Calculated properties

1. ZrPd6Si4 [P-6m2]: r2SCAN Drude plasma energy ħΩ_p 2.96 eV, square root of the mean-square Fermi velocity 3.18 ×10⁵ m/s, ρ0λ product 20.6 ×10⁻¹⁶ Ω m², ħω_p,min 2.64 eV, maximum Drude plasma frequency 3.50 eV, ρλ along the most favorable axis 13.0 ×10⁻¹⁶ Ω m²
2. NbV3(PO4)6 [P1]: r²SCAN+U magnetisation μ0M 0.052 T
3. Mg2Zn2Al [P4/mbm]: r2SCAN (ρλ)_max (worst transport axis) 10.9 ×10⁻¹⁶ Ω m²
4. Sr(SH)Br [P6_3mc]: r²SCAN+rVV10 NN H–S separation 1.34 Å, NN Sr–S separation 2.94 Å, NN H–Br separation 3.04 Å